compound, symmetry, case, theory, remark, result, lab value
ordered MgBe3Te1.5Se2.5, P1, -, HSE06 hybrid DFT, -, smallest eigenvalue of the HSE06 hole effective mass tensor 0.25 m_0; m_h* in the heaviest direction (HSE06) 1.05 m_0; min[E_VB1(k) − E_VB2(k)] for the top two valence bands near the VBM (HSE06) 0.12 eV; assured hole density-of-states effective mass (HSE06) 0.52 m_0, -
Mg7MnGa8Al8O32, C2, -, r2SCAN meta-GGA, -, cell volume per atom 10 Å³ per atom, -
KRh2P2, I4/mmm, -, r2SCAN meta-GGA, -, formation enthalpy -0.9 eV/atom, -
C14 HfAl2, P63/mmc, (0001)-oriented surface, r2SCAN meta-GGA, -, specific surface energy 1.7 J m⁻², -
Cu2SiTe2Se, Cmc21, (110)-oriented surface, r2SCAN meta-GGA, -, specific surface energy 0.3 J m⁻², -
Zn6GaHfTiO4N5, Cc, -, HSE06 hybrid DFT, -, cell volume per atom 12 Å³ per atom, -
sillenite-type Bi12GeO20, -, -, r2SCAN meta-GGA, -, formation enthalpy -1.4 eV/atom, -
Tl2Cu3SnO6, P-3m1, -, r2SCAN+U+rVV10, -, magnetization M 0.0 μB per atom, -
Ti2CuZnGe2, Pmn21, (120)-oriented surface, r2SCAN meta-GGA, -, specific surface energy 1.2 J m⁻², -
LaAlSi2, P-3m1, (0001)-oriented surface, r2SCAN meta-GGA, -, specific surface energy 0.9 J m⁻², -
ordered Ge0.1Si0.9, I-4, -, r2SCAN meta-GGA, -, calculated density 2.65 g cm⁻³; energy above the lowest-energy combination of other phases 2 meV/atom; cohesive energy 4.59 eV/atom, -
Pt3Cd7, Imm2, "neutral vacant Pt site (Va_Pt), Pt-rich growth conditions", r2SCAN meta-GGA, -, ΔE_f -0.1 eV, -
Os5Ga2Si6, I4122, (112)-oriented surface, r2SCAN+rVV10, may be polar, specific surface energy 2.5 J m⁻², -
PrB2C2, P4/mbm, (001) surface, r2SCAN meta-GGA, -, specific surface energy 1.6 J m⁻², -
Gd2CrMo2O12, Pba2, -, r2SCAN meta-GGA, -, shear modulus 28 GPa; elastic modulus (E) 72 GPa, -
NaNbO3, P-1, -, DFT (PBEsol), -, formation enthalpy -2.5 eV/atom, NaNbO3 (Pbcm): formation enthalpy = -1315.9 kJ/mol (298 K)